* amorphous form of InGaZnO4, H atom (neighbours Ga at 1.54 Å (which has 3 O); nearest O at 2.39 and 2.78 Å) at an O vacancy holding one H (charge -1; as H on metal; the missing O was bonded to 1 In and 2 Ga; nearest metals Ga at 1.5 Å, Zn at 1.6 Å, Zn at 2.3 Å, Ga at 2.5 Å and Ga at 3.0 Å): HSE06 on r2SCAN geometries (remark: such values missed their lab check, which had only other elements; a learned potential made the glass; metals trap two of the electrons, and in HSE06 such forms are almost never as stable as charge +1) ²H quadrupolar coupling constant (C_Q) 0.077 MHz, asymmetry parameter of the nuclear quadrupole interaction 0.09
* In-Zn-O in the amorphous phase (In:Zn at. ratio 1:3), H atom (of a hydroxyl; nearest O at 0.981 and 1.93 Å; its O has Zn at 1.96 Å (which has 4 O), Zn at 2.10 Å (5 O), Zn at 2.13 Å (4 O)) at interstitial H (charge +1; as a hydroxyl; nearest metals Zn at 2.5 Å, Zn at 2.5 Å, Zn at 2.6 Å, Zn at 2.6 Å and Zn at 2.6 Å): LAK on r2SCAN geometries (remark: such values missed their lab check, which had only other elements; a learned potential made the glass; includes a lasting rearrangement of the glass) ²H quadrupolar coupling constant (C_Q) 0.240 MHz, asymmetry parameter of the nuclear quadrupole interaction 0.04
* In-Ga-Zn oxide (amorphous, 2:1:2 metal atomic ratio), H atom (neighbours In at 1.74 Å (which has 4 O); nearest O at 2.67 and 2.82 Å) at an O vacancy holding one H (charge -1; as H on metal; the missing O was bonded to 3 In; nearest metals In at 2.1 Å, In at 2.1 Å, In at 2.2 Å, Ga at 3.3 Å and In at 3.3 Å): r2SCAN (remark: such values missed their lab check, which had only other elements; a learned potential made the glass; metals trap two of the electrons, and in HSE06 such forms are almost never as stable as charge +1) ²H quadrupolar coupling constant (C_Q) 0.061 MHz, asymmetry parameter of the nuclear quadrupole interaction 0.06
* In-Ga-O in the amorphous phase (In:Ga at. ratio 3:1), H atom (neighbours Ga at 1.60 Å (which has 3 O), In at 2.05 Å (5 O); nearest O at 2.74 and 2.77 Å) at an O vacancy holding two H (charge +2; as one H on metal and a hydroxyl; the missing O was bonded to 2 In and 2 Ga; nearest metals Ga at 2.0 Å, In at 2.2 Å, Ga at 2.2 Å, In at 2.7 Å and Ga at 3.4 Å): LAK on r2SCAN geometries (remark: such values missed their lab check, which had only other elements; a learned potential made the glass) ²H quadrupolar coupling constant (C_Q) 0.086 MHz, asymmetry parameter of the nuclear quadrupole interaction 0.17